Computed values

Crystal & System & Functional & Remark & Result \\
\hline
reaction SiCl4* → SiCl3* + Cl* on Si-terminated C54-TiSi2(111) precovered with 3.3 (Cp) per nm² & lateral cell area: 1.82 nm² & rev-vdW-DF2 & this method missed its lab check on clean surfaces' barriers & E$_{a}$ from the adsorbed reactant 1.07 eV; E$_{TS}$ − E(gas-phase reactant) 0.66 eV \\
the reaction Mo((CH3)3CN)2(N(CH3)2)2* → Mo(CH3C(CH2)(CH3)N)((CH3)3CN)(N(CH3)2)2* + H* on Mo(321) precovered with 5.4 CO per nm² & 1.67 nm² cell & r²SCAN+rVV10//rev-vdW-DF2 & the same calculation in rev-vdW-DF2 missed its lab check on clean surfaces' barriers & E$_{a}$ from the adsorbed reactant 0.66 eV; E$_{TS}$ − E(gas-phase reactant) -3.10 eV; change in apparent activation energy relative to the clean surface, both measured from the gas phase 1.63 eV \\
SiHOC(CH$_{3}$)(CHC(CH$_{3}$)(O))* → SiOC(CH$_{3}$)(CHC(CH$_{3}$)(O))* + H* on Ru(10$\bar{1}$1) & - & optB88-vdW//rev-vdW-DF2 & the same calculation in rev-vdW-DF2 missed its lab check; the saddle is mainly another motion than the bond's breaking & E$_{a}$ from the adsorbed reactant 0.09 eV \\
elementary step TaF$_{5}$* → TaF$_{4}$* + F* on the Si-terminated (10$\bar{1}$2) surface of TaSi$_{2}$ at a preadsorbed Si coverage of 11.8 nm⁻² & lateral cell area: 1.53 nm² & RPBE//rev-vdW-DF2 & - & E$_{a}$ from the adsorbed reactant 0.30 eV; E$_{TS}$ − E(gas-phase reactant) 0.08 eV; change in apparent activation energy relative to the clean surface, both measured from the gas phase -0.62 eV \\
reaction TaCp(NH)(CO)2* → TaCp(CO)2* + NH* on N-terminated ε-TaN(10-11) & - & optB88-vdW//rev-vdW-DF2 & the same calculation in rev-vdW-DF2 missed its lab check; the barrier may be far too high, as the path may not begin at the reactant's lowest pose; only an estimate, as no saddle converged & E$_{a}$ from the adsorbed reactant 0.72 eV \\
elementary step C$_{6}$H$_{6}$* → CHCHCHCHCHCH* on the Rh(100) surface & - & optB88-vdW//rev-vdW-DF2 & the same calculation in rev-vdW-DF2 missed its lab check & E$_{a}$ from the adsorbed reactant 1.64 eV; E$_{TS}$ − E(gas-phase reactant) -1.12 eV \\
surface reaction cyclo[C(O)CCH$_{2}$CHCCCH$_{2}$CH$_{2}$](ads) → cyclo[CCCH$_{2}$CH$_{2}$CCCH$_{2}$CH](ads) + O(ads) on Ir(100) & - & rev-vdW-DF2 & this method missed its lab check & E$_{a}$ from the adsorbed reactant 1.36 eV \\
the reaction Hf(N(CH3)2)2(NH2)(Cp)* → Hf(N(CH3)2)(NH2)(Cp)* + N(CH3)2* on Hf/N-terminated HfN(100) & - & optB88-vdW//rev-vdW-DF2 & the same calculation in rev-vdW-DF2 missed its lab check & E$_{a}$ from the adsorbed reactant 0.55 eV \\
cleavage of SiH$_{3}$Cl* into SiH$_{3}$* + Cl* on a CoSi$_{2}$(111) slab terminated by Si and pre-covered by 1.8 PF$_{3}$ per nm² & lateral cell area: 1.12 nm² & r²SCAN+rVV10//rev-vdW-DF2 & the same calculation in rev-vdW-DF2 missed its lab check on clean surfaces' barriers & E$_{a}$ from the adsorbed reactant 0.76 eV; E$_{TS}$ − E(separately adsorbed products) 1.56 eV; E$_{TS}$ − E(gas-phase reactant) 0.41 eV; change in apparent activation energy relative to the clean surface, both measured from the gas phase -0.09 eV \\
Al(CH$_{3}$)I* → Al(CH$_{3}$)* + I* on Al/Cu-terminated θ-CuAl$_{2}$(101) & - & RPBE//rev-vdW-DF2 & - & E$_{a}$ from the adsorbed reactant 0.25 eV \\
CH$_{2}$CN(a) → CHCN(a) + H(a) on the Al-terminated (100) face of NiAl & - & optB88-vdW//rev-vdW-DF2 & the same calculation in rev-vdW-DF2 missed its lab check & E$_{a}$ from the adsorbed reactant 1.65 eV \\
SiHCl$_{3}$* → SiHCl$_{2}$* + Cl*, Co/Si-terminated CoSi(100), 3.2 Me-amd nm⁻² precoverage & 1.56 nm² cell, Me-amd: N,N'-dimethylacetamidinate & rev-vdW-DF2 & this method missed its lab check on clean surfaces' barriers; the layer has a lower arrangement that the search missed; the barrier may be too low, as DFT didn't follow the whole path & E$_{a}$ from the adsorbed reactant 0.59 eV; E$_{TS}$ − E(gas-phase reactant) 0.03 eV \\
SiCl$_{4}$* → SiCl$_{3}$* + Cl* step on Si-terminated t-MoSi$_{2}$(112) at a N(CH$_{3}$)$_{2}$ precoverage of 4.0 nm⁻² & lateral cell area: 1.24 nm² & RPBE//rev-vdW-DF2 & the barrier may be too low, as DFT didn't follow the whole path; the reactant is unbound in this method, so this means little & E$_{a}$ from the adsorbed reactant 1.15 eV \\
SiH$_{4}$* dissociating to SiH$_{3}$* + H* on Ni/Si-terminated NiSi(111) at 0.6 iPr-dad/nm² & 1.54 nm² cell, iPr-dad: 1,4-diisopropyl-1,4-diazabutadiene & optB88-vdW//rev-vdW-DF2 & the same calculation in rev-vdW-DF2 missed its lab check on clean surfaces' barriers & E$_{a}$ from the adsorbed reactant 0.34 eV; E$_{TS}$ − E(separately adsorbed products) 1.56 eV; E$_{TS}$ − E(gas-phase reactant) 0.00 eV \\
elementary step SiCH3* → CH3* + Si* on the Al/Cu-terminated η2-CuAl(001) surface, with cell axes ordered b < c < a & - & rev-vdW-DF2 & this method missed its lab check & E$_{a}$ from the adsorbed reactant 0.83 eV \\
HfI$_{4}$* → HfI$_{3}$* + I* on Si-terminated HfSi(210) (b < c < a) & - & RPBE//rev-vdW-DF2 & - & E$_{a}$ from the adsorbed reactant 0.22 eV; E$_{TS}$ − E(gas-phase reactant) -1.24 eV \\
reaction AlH2(acac)* → AlH(acac)* + H* on Al-terminated Ni2Al3(10-11) & acac: acetylacetonate & r²SCAN+rVV10//rev-vdW-DF2 & the same calculation in rev-vdW-DF2 missed its lab check; a bond is so stretched that an adsorbate may be little more than its pieces & E$_{a}$ from the adsorbed reactant 0.48 eV \\
bond scission of adsorbed CHCHCHCHCHCH that gives CHCHCHCHCCH* and H* on tungsten (110) & - & rev-vdW-DF2 & this method missed its lab check & E$_{a}$ from the adsorbed reactant 0.14 eV \\
the reaction MoOCl4* → MoOCl3* + Cl* on Si-terminated Mo3Si(110) precovered with 5.2 I per nm² & 1.35 nm² cell & optB88-vdW//rev-vdW-DF2 & the same calculation in rev-vdW-DF2 missed its lab check on clean surfaces' barriers; only an estimate, as no saddle converged & E$_{a}$ from the adsorbed reactant 0.52 eV \\
surface reaction CH$_{2}$C(CH)CH$_{2}$_ads → CH$_{2}$C(CH)CH_ads + H_ads on RuAl(110), Al/Ru termination & - & optB88-vdW//rev-vdW-DF2 & the same calculation in rev-vdW-DF2 missed its lab check & E$_{a}$ from the adsorbed reactant 0.67 eV \\
reaction AlH3(N(CH3)3)* → AlH3* + N(CH3)3* on Al-terminated γ-TiAl(110) precovered with 7.3 Br per nm² & lateral cell area: 1.37 nm² & optB88-vdW//rev-vdW-DF2 & the same calculation in rev-vdW-DF2 missed its lab check on clean surfaces' barriers; the surface itself rearranges; the layer rearranges into a lower form than its reference; an adsorbed state may be short-lived; it may split as it lands; the layer has a lower arrangement that the search missed; the barrier may be too high, as the path starts above the reactants' lowest state; the saddle has no imaginary mode on a rigid slab; counts from the reactant's rearranged layer; the top may be too high, as its layer is in a higher form than the reactant's; may include a further rebuilding of the surface & E$_{a}$ from the adsorbed reactant 1.21 eV \\
surface reaction CH$_{3}$O_ads → HCHO_ads + H_ads on Ti$_{5}$Si$_{3}$(0001), Si/Ti termination & - & rev-vdW-DF2 & this method missed its lab check; the program warned about an electronic state & E$_{a}$ from the adsorbed reactant 0.90 eV \\
SiH$_{3}$Cl* → SiH$_{2}$Cl* + H* on the Ni-terminated (100) surface of δ-Ni$_{2}$Si (b < a < c setting) with 5.7 CO/nm² preadsorbed & lateral cell area: 1.05 nm² & RPBE//rev-vdW-DF2 & the layer rearranges into a higher form than its reference, and a lower one may exist; it may split as it lands; the top lies below the separated reactants or products & E$_{a}$ from the adsorbed reactant 0.06 eV \\
reaction Si$_{3}$H$_{8}$(a) → SiH$_{3}$SiH$_{2}$SiH$_{2}$(a) + H(a) on RhSi(011) in the MnP structure with Si termination (axes b < a < c) & - & rev-vdW-DF2 & this method missed its lab check; it probably has a faster way to split & E$_{a}$ from the adsorbed reactant 0.00 eV; E$_{TS}$ − E(gas-phase reactant) -1.11 eV \\
SiF$_{3}$CH$_{3}$* dissociation into CH$_{3}$* and SiF$_{3}$* on Pt(111) & - & rev-vdW-DF2 & this method missed its lab check & E$_{a}$ from the adsorbed reactant 1.22 eV; E$_{TS}$ − E(gas-phase reactant) 0.91 eV \\